Calculated properties

Formula & Space group & System & Functional & Remark & Result \\
\hline
CdHgS$_{4}$Zn$_{2}$ & P3m1 & +2% (10$\bar{1}$0) biaxial strain, out-of-plane dimension fixed & SevenNet-l3i5+D3(BJ) (machine-learned potential) & - & energy relative to the unstrained cell 8.119 meV/atom; mean in-plane stress, positive in tension 2.762 GPa \\
As$_{5}$GaIn$_{4}$ & I$\bar{4}$m2 & - & PET-OMAD-S (machine-learned potential) & - & lowest optical phonon at the zone centre (negative if imaginary) 42.15 cm⁻¹ \\
ScAg & P4/nmm & - & AM05 & - & density of states within about 0.2 eV of the Fermi level 1.394 states/eV per atom; mean Fermi velocity 1.506 10⁵ m/s \\
AlCu$_{2}$Ru & P4/mmm & - & SCAN & - & density of states within about 0.2 eV of the Fermi level 0.637 states/eV per atom; mean Fermi velocity 3.398 10⁵ m/s \\
HgPbSeTe & R3m & - & PBE+D3(BJ) & without LO-TO splitting & highest zone-center phonon frequency 142 cm⁻¹ \\
WMoIrCoCu$_4$ & Amm2, No. 38 & +0.5% biaxial strain in the (001) plane & r²SCAN & - & volume 13.0 Å³ per atom \\
kyawthuite (BiO$_{4}$Sb) & C2/c & +2% (001) biaxial strain, out-of-plane dimension fixed & GGA-PBEsol & - & lowest optical phonon at the zone centre (negative if imaginary) 46.22 cm⁻¹; mean electronic relative permittivity 5.617; long-wavelength refractive index (mean over directions) 2.370 \\
MoNbW$_{2}$ & Pm & - & GGA-PBEsol & - & density of states within about 0.2 eV of the Fermi level 0.426 states/eV per atom; mean Fermi velocity 7.518 10⁵ m/s \\